Calculated properties

1. TlMnSbI6 [P312], Li_i^{×}, 27-atom cell: r2SCAN+rVV10 M_tot per cell 14 μ_B, highest spin moment of any atom 4.605 μ_B
2. Cr2Ag2SbS6 [C2/m], Nb substituting for Cr, 1 in 6: DFT (PBEsol) M_tot per cell 14 μ_B, highest spin moment of any atom 2.577 μ_B
3. NiPtO3 [R-3], (11-20) surface, 5.1 Å film: DFT (r2SCAN) (remark: not the ground state) magnetic moment 0.51 μB/atom
4. Mo2AlC [R3m], (11-20) surface, 9.0 Å film: hybrid DFT (HSE06) density of states within about 0.2 eV of the Fermi energy 0.495 states/eV per atom
5. KCu2NbSe4 [Pm], Cd_Cu (site 2 of 2), 1 in 8: DFT (r2SCAN) substitution energy 1.02 eV
6. Ca2MnBr6 [C2/m], two-dimensional crystal, 1 layer: rVV10 electron affinity 4.51 eV
7. NbCoGe [F-43m]: hybrid DFT (HSE06) lattice parameter along the a axis 5.636 angstrom, crystal density 8.330 g/cm3, mean nearest-neighbour (NN) spacing 2.440 angstrom, average distance d_avg from Ge to the 4 nearest atoms 2.440 angstrom
8. LaPtGa2 [Cmcm], (100) surface, 8.7 Å film: hybrid DFT (HSE06) calculated electronic band gap 0.00 eV